Simulation summary

crystal; space group; case; theory; remark; migration barrier for diffusion along [010] (without zero-point energy) [eV]; migration barrier for diffusion along [010] (with zero-point energy from r2SCAN) [eV]
dinickel silicide; Pnma; Pᵢ diffusion, resting state: P_Si + kicked-out Si; PBEsol on rescaled r2SCAN geometries; "not checked against measurements; the lowest interstitial has a host atom off its site, which may take a high barrier to reach; in the undisturbed crystal it would dissolve less, bind to vacancies more strongly and perhaps move faster; the small cell strains the saddle, raising its energy; reaching this path from the most stable site may cost more"; 0.90; 0.88